Formula	Symmetry	Case	Functional	Remark	Result
NaCuHfSe₃	Pnma	(100) slab	r2SCAN	-	E_surf 0.3 J/m2
Mg2VO3	I4/mmm	temperature: 300, mass of: V, mass: 24.3	Boltzmann equation in r2SCAN+U, with V's mass set to 24.3	without scattering by spins	Tr(κ_ph)/3 at T = 300 K from the phonon Boltzmann equation at the r2SCAN+U level, with one atomic species assigned a different mass 37.19 W/m-K; largest eigenvalue of the κ_l tensor at 300 K (Peierls–Boltzmann equation, r2SCAN+U, mass of one species rescaled) 41.94 W/m-K; r2SCAN+U BTE phonon thermal conductivity κ_ph in the direction of poorest heat conduction at 300 K, with one element's atomic mass changed 27.68 W/m-K; ratio of κ_ph in the most conductive direction to that in the least conductive at 300 K with one element assigned a different mass (BTE, r2SCAN with Hubbard U) 1.52; average κ_L without isotope scattering at 300 K (r2SCAN+U BTE, one element's mass changed) 39.72 W/m-K; κ_L along a at 300 K (r2SCAN+U BTE, one element's mass changed) 41.94 W/m-K
LaMgBi₂	P4/nmm	-	r2SCAN+rVV10	-	magnetic moment 0.1 Bohr magnetons per atom
SrNb₂Sb₂O₉	I4/mmm	-	G0W0@r2SCAN (with r2SCAN's spin-orbit coupling added)	-	calculated G0W0+SOC direct band gap 3.26 eV; calculated ΔE_g (direct minus fundamental, SOC-corrected G0W0) 0.44 eV
Sr₃FeTiO₇	I4mm	-	r2SCAN+U	-	density 5.21 g/cc; energy above the convex hull of competing phases 5 meV atom⁻¹; DOS at the Fermi level 0.06 per eV per atom
Sc5Se6	C2/m	-	isotropic Eliashberg theory in r2SCAN	-	superconducting T_c within the isotropic approximation to Eliashberg theory 0.3 K
CaAg₂SnS₄	I4̄2m	-	G0W0@r2SCAN, with spin-orbit coupling where it matters, averaged at 300 K, over all directions	-	avg. m_h* at the G0W0 level 1.07 m_e
AgZn₂InTe₄	I4̄	temperature: 300	r2SCAN	-	lattice thermal conductivity along the most conductive direction at 300 K (BTE, r2SCAN) 3.84 W/m-K; isotopically pure average lattice thermal conductivity at 300 K (r2SCAN, BTE) 3.84 W/m-K; four-phonon (4ph) share of scattering among the phonons responsible for heat transport at 300 K from the Peierls–Boltzmann equation in r2SCAN 21.4 %; phonon mean free path at which the normalized cumulative κ_L reaches 0.5 (BTE with r2SCAN, T = 300 K) 140.9 nm; a-axis lattice thermal conductivity at 300 K (r2SCAN, phonon BTE) 3.84 W/m-K; κ_ph(300 K) parallel to b from the Peierls–Boltzmann equation at the r²SCAN level 3.84 W/m-K